Calculated properties

## BaAlGe3 [I4mm, No. 107], (100) face
DFT-PBEsol results
surface energy per unit area: 0.58 J m-2

## Bi3Mn4InO14 [R32, No. 155]
r²SCAN+U results
maximum on-site magnetic moment: 2.69 μB
net magnetization: 0.00 T
min(E_non-FM) − EFM: -7 meV per magnetic atom